Simulation summary

PBEsol+D3(BJ) run on Ba₂BeN₂ (space group I4/mmm) finished: calculated E_gap = 0.6 eV
LDA run on BSb (space group P42/mnm) finished: calculated E_gap = 0.5 eV